Q: What does LDA give for orthorhombic K$_2$PdPt$_2$Te$_4$ in Fmmm, No. 69 (remark: doubtful: it relaxed to a cell whose proportions differ from the given one's by over 8%)?
A: The energy relative to the composition-weighted average of K$_2$Pt$_3$Te$_4$ and K$_2$Pd$_3$Te$_4$ in their Fmmm forms is 7.694 meV atom⁻¹.